When a C dangling bond (backed by three C, a C on a Si site of the top layer) near the interface of SiO2 on the polar faces of 4H-SiC (model 4) (0.9 Å into the 4H-SiC from interface 1, the Si face, (0001), of 4H-SiC against SiO2, total charge +1, reaction: C-H + H on an anion → bare C + H2) is calculated with HISS (remark: one path at one site in one model; the same calculation in HSE06 missed its lab check), the energy of the transition state relative to the neutral dangling bond alone, H2 in the gas and a hole at the valence edge of 4H-SiC is -0.51 eV and the energy of the final state relative to the neutral dangling bond alone, H2 in the gas and a hole at the valence edge of 4H-SiC is -1.56 eV.